DFT results

compound  symmetry  method  static birefringence Δn (IPA)  long-wavelength refractive index (IPA)
La1 N4 Nb1 Zn2  No. 152  r²SCAN with independent particles and HSE06's gap, at long wavelengths  0.011  2.61
Cl2 Mo1 O2  No. 12  r²SCAN with independent particles and HSE06's gap, at long wavelengths  0.259  2.12